Calculated properties

compound; theory; remark; log10 of the thermal desorption rate constant k_des in s⁻¹ at 200 °C; log10 of the thermal desorption rate constant k_des in s⁻¹ at 300 °C; log10 of the thermal desorption rate constant k_des in s⁻¹ at 400 °C
cyclo[C(CHCHO)CHCHCHCH] adsorbed on Rh(100); detailed balance with unit sticking on optB88-vdW//rev-vdW-DF2; the same calculation in rev-vdW-DF2 missed its lab check on binding energies; -30.0; -21.3; -15.2